First-principles data

r2SCAN+rVV10 run on HfZrTiS6, Cl at the S position (next to 2 Hf and 1 Zr) in a sheet, 5.56% Cl finished: workfunction = 5.46 eV
DFT-r2SCAN run on Sc2Pd2Sn in P4/mbm, (100) facet, 3.7 Å film finished: workfunction = 4.06 eV
DFT-PBEsol run on Au6CuAl2 in Fmmm, (010) facet, 11.2 Å film finished: workfunction = 4.71 eV
GAM run on Hf2AgCu in P4mm, (110) facet, 9.4 Å film finished: workfunction = 4.10 eV
DFT (LDA) run on HfTiSi4 in F222, (110) facet, 4.2 Å film finished: workfunction = 3.92 eV
HSEsol run on Zr2Si in P-62m, (10-10) facet, 6.3 Å film finished: workfunction = 3.77 eV
DFT-PBEsol run on Pb2HfRuO6 in I4/m, (100) facet, 11.3 Å film finished: workfunction = 4.65 eV
DFT-HSE06 run on HfTa2Nb2 in R-3m, (11-20) facet, 11.7 Å film finished: workfunction = 4.69 eV
DFT-r2SCAN run on V4Mo3 in R-3m, (0001) facet, 6.2 Å film finished: workfunction = 3.83 eV
DFT-HSE06 run on Nb3W4Mo in P4mm, (110) surface, 6.7 Å film finished: workfunction = 4.72 eV
r2SCAN+SOC run on Ca2Pt2Sn in Immm, (100) facet, 6.7 Å film finished: workfunction = 3.40 eV
DFT (LDA) run on Zr2TaSe6 in C2/m, two-dimensional (2D) nanosheet, 2 layers finished: workfunction = 5.30 eV
DFT-PBEsol run on CaLaPd4Ga2, (11-20)-cut slab, about 9 Å thick finished: workfunction = 3.68 eV
DFT-PBEsol run on Y2CuGa in Fm-3m, (110) facet, 4.9 Å film (remark: doubtful) finished: workfunction = 3.47 eV
DFT-r2SCAN run on Hf2Nb2Zn in I4/mmm, (110) facet, 7.0 Å film finished: workfunction = 4.41 eV
SCAN+rVV10 run on Ta2RuNiSi2 in R3m, (11-20) surface, 6.1 Å film finished: workfunction = 4.50 eV